Simulation summary

Task: estimate the DFT (r2SCAN) result for hexagonal Sn2IrY6 [P-62m, No. 189].
Answer: formation energy from the elements -0.73 eV per atom

Q: What does DFT (r2SCAN) give for tetragonal InCu4Y2Ge3 [P-4m2, No. 115]?
A: The number of 4d electrons per yttrium atom in filled states is 2.1, the yttrium 4d band centre (filled states only, Fermi level at zero) is -2.56 eV, the number of 3d electrons per copper atom in filled states is 9.7, the copper 3d band centre (filled states only, Fermi level at zero) is -3.56 eV, the number of 5s electrons per indium atom in filled states is 1.1 and the indium 5s band centre (filled states only, Fermi level at zero) is -6.33 eV.

Task: estimate the DFT (r2SCAN) result for ZrCuSiAs [P4/nmm].
Answer: density of states at the Fermi energy 0.15 per eV per atom

Q: What does r2SCAN+rVV10 give for tetragonal InLa2SrO [P4/mmm, No. 123]?
A: The magnitude of the La quadrupole coupling constant is 51.9 MHz, the highest NQR transition frequency for La is 11.0 MHz, the principal EFG component V_zz at the In site is 0.52 ×10²¹ V/m², the EFG asymmetry parameter η at the In site is 0.00, the magnitude of the In quadrupole coupling constant is 9.74 MHz and the highest NQR transition frequency for In is 1.62 MHz.